reaction tmm* + O* → CH2C(CH)CH2* + OH* on Ru(10-11), tmm: trimethylenemethane; optB88-vdW//rev-vdW-DF2 (remark: the same calculation in rev-vdW-DF2 missed its lab check); activation barrier from the separately adsorbed reactants 1.50 eV